formula  space group  system  functional  result
BiK2O6Sb  P4/mmm  at a pressure of 4 GPa  GGA-PBEsol  lattice constant a 4.061 Å; lattice constant c 8.132 Å; density 6.252 g/cm³; mean distance to the nearest neighbour 2.168 Å; mean distance from the Sb site to its 6 nearest neighbours 2.003 Å
lead zinc selenide (PbZnSe2)  P-6m2  -  PBE+D3(BJ)  volume 31 Å³ per atom